{"compound": "fluorinated monoclinic HfO2(-111), with 18.3 F per nm²", "system": "C atom (bonded to 3 H and N; one of 8 alike) of intact adsorbed Hf(NMe2)4, coverage 0.76 per nm²", "method": "r2SCAN ΔSCF on r2SCAN+rVV10 geometries", "remark": "not checked against measurements; the surface is metastable, as it has a lower form; a bond of the surface opens", "core-level C 1s binding-energy shift (relative to C bonded to 3 H and N in gaseous Hf(NMe2)4, a mean over 8 such atoms) [eV]": 1.39, "initial-state part of the C 1s shift (relative to C bonded to 3 H and N in gaseous Hf(NMe2)4, a mean over 8 such atoms) [eV]": 2.33, "final-state (screening) part of the C 1s shift (relative to C bonded to 3 H and N in gaseous Hf(NMe2)4, a mean over 8 such atoms) [eV]": -0.94}
{"compound": "α-cristobalite SiO2(101) with 4.9 single silanols per nm²", "system": "C atom (in CH3AlClO3; bonded to 2 H, O and Al) of the adsorbed product of the step O-AlMeCl* + O3 → O-AlCl(CH2-OOOH)* (earlier: AlMe2Cl monomer binds at O-H and loses Me as CH4), coverage 0.61 per nm²", "method": "r2SCAN ΔSCF on r2SCAN+rVV10 geometries", "remark": "not checked against measurements; the product may have lower forms", "core-level C 1s binding-energy shift (relative to C bonded to 3 H and Al in gaseous AlMe2Cl) [eV]": 1.13, "initial-state part of the C 1s shift (relative to C bonded to 3 H and Al in gaseous AlMe2Cl) [eV]": 1.90, "final-state (screening) part of the C 1s shift (relative to C bonded to 3 H and Al in gaseous AlMe2Cl) [eV]": -0.77}